r2SCAN+rVV10 predicts that C$_{12}$H$_{22}$O$_2$ [P2$_1$] has a Bader partial charge averaged over C sites of 0.08 e, a Bader partial charge averaged over H sites of 0.07 e and a Bader partial charge averaged over O sites of -1.21 e.